Computed values

| Crystal | Case | Method | Mean electron mass [electron masses] |
|---|---|---|---|
| Pb3ICl5 | sheet | r²SCAN | 0.41 |